Computed values

r2SCAN meta-GGA predicts that P substituting for Se in Cd2GeSe4 (I-4) (1 in 20) has a total spin magnetic moment of the cell of 1 μB and a maximum local spin moment of 0.445 μB.
HSE06 hybrid DFT predicts that a neutral vacancy on the oxygen sublattice (VO) (2-fold site) in thallium aluminum molybdate (TlAlMo₂O₈) (No. 164) (36-atom simulation cell) has a calculated maximum bandgap in the neighbourhood of the Fermi energy of 2.939 eV and a calculated occupied-unoccupied gap of 2.494 eV.
N12 predicts that neutral interstitial antimony (Sbᵢ) in InB₄PSb₄ (No. 82) (30-atom supercell, elemental reference states) (remark: doubtful: it includes the strain energy of another functional's geometry) has a defect formation energy of 3.51 eV.
HSE06 hybrid DFT predicts that a selenium substitutional on oxygen (SeO) (site 2 of 5) in K₂MgH₄Cr₂O₁₀ (No. 2) (1/20 substitution) has an a of 5.843 Å, a unit cell dimension b of 6.680 Å, a length of lattice vector c of 7.772 Å, an average distance from the dopant atom to the nearest neighboring atom of 2.201 Å and a per-atom volume change ΔV/V0 of 6.612 %.